Computed values

When Ti₂ZrN₃ [P-3m1, #164] is calculated with DFT (LDA), the density of states within about 0.4 eV of the Fermi level is 0.388 states/eV per atom.
We ran DFT (r2SCAN) on W-site Zr in tungsten digermanide (WGe₂) [I4/mmm, #139] (1 out of 9) and found that its density of states within about 0.4 eV of the Fermi level is 0.266 states/eV per atom.
When a neutral vacant C site in Sc₈C₃N [R-3m, #166] (supercell size: 24 atoms) is calculated with hybrid DFT (HSE06), the density of states within about 0.4 eV of the Fermi level is 0.498 states/eV per atom.
When Co₄Mo₄VTi₇ [Immm, #71] (near configuration) is calculated with DFT-PBEsol, the density of states within about 0.4 eV of the Fermi level is 0.821 states/eV per atom and the interaction energy of the pair (negative for attraction) is -0.007 eV.
When Ag3CuIn3 [P63/mmc] is calculated with DFT-PBEsol (remark: doubtful), the density of states within about 0.4 eV of the Fermi level is 0.325 states/eV per atom.
We ran hybrid DFT (HSE06) on a neutral La-on-Co antisite defect in CoRuLaB₂ [I-4m2, #119] (supercell size: 25 atoms) and found that its density of states within about 0.4 eV of the Fermi level is 0.300 states/eV per atom.
We ran DFT (r2SCAN) on Pd₁₄MnHf [P4/mmm, #123] and found that its density of states within about 0.4 eV of the Fermi level is 0.927 states/eV per atom, its spin polarisation near the Fermi level is -7.71 % and its largest spin moment on one atom is 4.128 μB.
When H-site C (9-fold site) in plutonium(III) hydride (PuH₃) [P6₃/mmc, #194] (doped with 16.7% carbon) is calculated with LDA (VWN) (remark: not the ground state), the density of states within about 0.4 eV of the Fermi level is 1.225 states/eV per atom, the spin polarisation near the Fermi level is 90.68 %, the net spin moment of the cell is 8.864 μB and the largest spin moment on one atom is 4.272 μB.
We ran PBEsol+SOC on AlB2-type uranium diboride and found that its density of states within about 0.4 eV of the Fermi level is 1.052 states/eV per atom.
When a neutral As-on-Ga antisite defect (next to 3 P and 1 Sb) in Ga₄PAsSb₂ [R3m, #160] (supercell size: 32 atoms) is calculated with SCAN+rVV10, the density of states within about 0.4 eV of the Fermi level is 0.069 states/eV per atom.
When Zn₆AuPt₂ [C2/m, #12] is calculated with GAM, the density of states within about 0.4 eV of the Fermi level is 0.271 states/eV per atom.
We ran DFT-PBEsol on Cu substituting for Ag (5-fold site) in Ba2Ag3GaAl4 [P-4m2] (16.7% Cu) (remark: doubtful: this method may have relaxed the cell to another structure than the given one) and found that its density of states within about 0.4 eV of the Fermi level is 0.582 states/eV per atom.
When AlZn₇ [Fm-3m, #225] is calculated with r2SCAN+SOC, the density of states within about 0.4 eV of the Fermi level is 0.294 states/eV per atom.
We ran hybrid DFT (HSE06) on a neutral Ta-on-Zr antisite in Zr4TaN4 [I4/m] (36-atom cell) and found that its density of states within about 0.4 eV of the Fermi level is 0.242 states/eV per atom.
When a neutral vacant Pd site (6-fold site) in Ni₂PdCa [R-3m, #166] (supercell size: 36 atoms) is calculated with DFT (r2SCAN), the density of states within about 0.4 eV of the Fermi level is 0.695 states/eV per atom, the spin polarisation near the Fermi level is -52.89 %, the net spin moment of the cell is 9.304 μB and the largest spin moment on one atom is 0.629 μB.
We ran DFT-PBEsol on S-site P in In₅Te₂Se₂S [R3m, #160] (1 out of 4) and found that its density of states within about 0.4 eV of the Fermi level is 0.407 states/eV per atom.
We ran hybrid DFT (HSE06) on Co-site Ir in SnCoLa₃ [Pm-3m, #221] (1 out of 8) and found that its density of states within about 0.4 eV of the Fermi level is 0.509 states/eV per atom.
When Sn-site Lu in A15 SnMo₃ (1 out of 8) is calculated with HSE12s, the density of states within about 0.4 eV of the Fermi level is 0.462 states/eV per atom.
When kagome potassium vanadium antimonide is calculated with r2SCAN+SOC, the density of states within about 0.4 eV of the Fermi level is 0.569 states/eV per atom.
When a neutral Nb-on-Ta antisite (site 1 of 2) in Ta3NbW4 [Pmmm] (32-atom cell) is calculated with HSE03, the density of states within about 0.4 eV of the Fermi level is 0.683 states/eV per atom.
When a neutral Ni self-interstitial in NiPt₃La₄ [Pmm2, #25] (supercell size: 32 atoms) is calculated with DFT-PBEsol, the density of states within about 0.4 eV of the Fermi level is 0.717 states/eV per atom.
We ran DFT (r2SCAN) on Ni-site Te in rhombohedral NiLaO₃ (doped with 7.14% tellurium) and found that its density of states within about 0.4 eV of the Fermi level is 0.105 states/eV per atom, its spin polarisation near the Fermi level is 97.32 %, its net spin moment of the cell is 16 μB and its largest spin moment on one atom is 1.318 μB.
We ran MS-B86bl on Se-site I in Mo₃TaS₆Se₂ [P-6m2, #187] (1 out of 8) and found that its density of states within about 0.4 eV of the Fermi level is 0.175 states/eV per atom.
When Al₄ZnFe₃ [P4/mmm, #123] is calculated with DFT (r2SCAN) (remark: doubtful), the density of states within about 0.4 eV of the Fermi level is 0.526 states/eV per atom, the spin polarisation near the Fermi level is -2.27 % and the largest spin moment on one atom is 2.434 μB.